Computed values

When ordered AlP0.4Sb0.6 (space group Imm2) is calculated with DFT (PBEsol), the computed band gap is 0.32 eV.
When CuAs2O6 (space group P-1) ([010] axis strained uniaxially by -1.6%) is calculated with CAM-B3LYP, the computed band gap is 7.15 eV.